Computed values

According to r²SCAN molecular dynamics, one impact of a neutral 25 eV Ar atom on Cl-modified Si(100) (10.2 Cl nm⁻² added to the bare p(2×2) buckled-dimer reconstruction) (incident along the normal, aimed at a point 0.1 Å from the highest Si atom, on a line that passes 1.85 Å from Cl 1.0 Å above the top and 0.10 Å from Si at the top, slab at 0 K, at the moment of the greatest force on the projectile) (remark: one trajectory, not a mean) has a force experienced by the projectile of 34.4 eV/Å, a r<sub>NN</sub>(projectile–Si) of 1.59 angstrom, a projectile depth below the topmost host atom (negative if above) of -1.42 angstrom and an instantaneous projectile kinetic energy of 3.60 eV.